Crystal & System & Functional & Remark & Base-10 logarithm of the forward reaction rate constant (s⁻¹) from the adsorbed complex at 300 °C & Base-10 logarithm of the forward reaction rate constant (s⁻¹) from the adsorbed complex at 400 °C \\
\hline
(111) face of silicon with one hydrogen atom chemisorbed on every outermost atom & reaction Si-H* + InMe3 → Si-InMe2* + CH4 (ligand exchange on a hydrogen-ended surface), computational cell spanning 1.15 nm^2 & transition-state theory on HSE06-D3(BJ)//r2SCAN+rVV10 with a ωB97M-V cluster correction & not checked against measurements & -0.9 & 0.9 \\